boron nitride (BN) in #216, nearest-neighbor O_{N}–Si_{B} pair, charge +1, spin 1/2, about Cs symmetry, nucleus: B with 4 N at 1.53 to 1.57 Å, 2.51 Å from the atom with the most spin, mean of 2 alike by r2SCAN on HSE06 geometries (remark: this charge is never the stable one) → ¹¹B quadrupolar coupling constant CQ 0.50 MHz, N↑ − N↓ in the atom's Voronoi cell 0.016 electrons